Simulation summary

Ag₂F(011̄1) covered by Sn(100)
functional: r2SCAN+rVV10
work of separation (WoS): 1.16 J/m²
shortest film–substrate distance: 2.29 angstrom
contact potential difference Φ(Sn) − Φ(Ag₂F): -0.633 eV

P-3m1 SrMg2Bi2(10-11) on Fddd BaAu2P4(111)
functional: r2SCAN+rVV10 with HSE06 band edges
valence band offset of SrMg₂Bi₂ with respect to BaAu₂P₄: 0.554 eV
conduction band offset of SrMg₂Bi₂ with respect to BaAu₂P₄: 0.352 eV

La₂SiO₅(1̄01) with a Mo(110) overlayer
functional: r2SCAN+rVV10
remark: this method failed a lab check: a work of adhesion's change between two substrates
interfacial cleavage energy: 1.31 J/m²
work of adhesion (lesser of the work of separation and twice the metal surface energy): 1.31 J/m²
Young's contact angle: 128 deg

tetragonal ZrO₂(100)/Dy₂O₃(110)
functional: r2SCAN+rVV10 with HSE06 band edges
remark: 4f levels left out
valence band offset of ZrO₂ with respect to Dy₂O₃: 0.0645 eV
conduction band offset of ZrO₂ with respect to Dy₂O₃: 0.265 eV

LaRhO₃(110) covered by Nb₂O₅(100)
functional: r2SCAN+rVV10
work of separation (WoS): 2.21 J/m²
shortest film–substrate distance: 1.97 angstrom
interfacial dipole energy: 2.75 eV

FeSi(100) covered by ZrAl₃(001)
functional: r2SCAN+rVV10
shortest film–substrate distance: 2.24 angstrom
interfacial dipole energy: -0.451 eV

amorphous ZrO₂–AuMo interface
functional: r2SCAN with HSE06 band edges
remark: a learned potential made the glass; doubtful
p-type Schottky barrier height: 3.54 eV

Cu₃VS₄(110) covered by WS₂(0001)
functional: r2SCAN+rVV10
work of separation (WoS): 0.455 J/m²
shortest film–substrate distance: 2.19 angstrom
interfacial dipole energy: -0.453 eV

monolayer GeS stacked on monolayer WSe₂
functional: r2SCAN+rVV10
interlayer binding energy per unit area: 18.4 meV/Å^2
separation between the two sheets: 3.38 angstrom
interface dipole potential step: 0.0600 eV

Ba2HgIn3 in Cm
functional: r²SCAN
volume per atom: 32 A^3/atom

TiN(001) with a Cu(111) overlayer
functional: r2SCAN+rVV10
interfacial cleavage energy: 1.94 J/m²
work of adhesion (lesser of the work of separation and twice the metal surface energy): 1.94 J/m²
Young's contact angle: 87.3 deg
separation between the metal and substrate slabs: 2.32 angstrom

VSi₂/InAs(100) Schottky contact
functional: r²SCAN
interfacial energy γ: 1.58 J/m²

N1 Ti1
functional: GGA-PBEsol
formation energy per atom: -1.9 eV atom⁻¹
lab value: formation enthalpy -336 kJ/mol (NaCl type, 298 K)

PdGe(011) covered by Sn(110), coincidence cell 3
functional: r2SCAN+rVV10
work of separation (WoS): 1.49 J/m²
shortest film–substrate distance: 2.63 angstrom
contact potential difference Φ(Sn) − Φ(PdGe): -0.194 eV

KMgH₃(100)/Cu₂ZnSnS₄(100)
functional: r2SCAN+rVV10 with HSE06 band edges
valence band offset of KMgH₃ with respect to Cu₂ZnSnS₄: -1.05 eV
conduction band offset of KMgH₃ with respect to Cu₂ZnSnS₄: 1.24 eV

Ga3 Ge1 Ni4 in R3, #146
functional: r²SCAN
volume per atom: 12 A^3/atom